When monoclinic CoGe4NbNi3W3 [Pm, monoclinic] is calculated with r2SCAN, the average bond length from Ni to its 4 closest atoms is 2.327 Å and the average bond length from Co to its 4 closest atoms is 2.317 Å.

When Au substituting for Cu in Sc3Cu3SiGe2 [P31m] (1 in 9) is calculated with r2SCAN, the substitutional energy is -0.2 eV.

We ran PBEsol on tetragonal FeZn [P4/mmm, tetragonal] and found that its total magnetic moment per atom is 1.1 μ_B/atom.

When Na_As^0 (next to 4 Li and 2 Na) in monoclinic ordered CsNa0.5Li1.5As [Pm, monoclinic] (supercell size: 32 atoms, reference: pure elements) is calculated with LAK (remark: doubtful: it includes the strain energy of another functional's geometry), the defect formation energy is 4.1 eV.